Compound & Case & Theory & Remark & log10(net TOF / s⁻¹) at 150 °C, without competing reactions & log10(net TOF / s⁻¹) at 250 °C, without competing reactions & log10(net TOF / s⁻¹) at 350 °C, without competing reactions \\
\hline
disordered RuO2 layer on Ru(0001), with 3.8 OH per nm² (a model of ruthenium's native oxide) & reaction [C4H9S]* + Hf(NMe2)4 → NMe2* + [C4H9S]Hf(NMe2)3 (Hf(NMe2)4 = tetrakis(dimethylamido)hafnium) at a full inhibitor layer of butanethiol (bound by BuSH + OH* → C4H9S* + H2O; 3.8 per nm²), 1.57 nm² cell, gas at 10 Pa & transition-state theory on r2SCAN+rVV10 & not checked against measurements; from a constrained structure, not a true saddle; its electronic state is in doubt; one patch of a glass that a learned potential made; the separated products may be too high; with estimated vibrations & -13.7 & -12.1 & -11.0 \\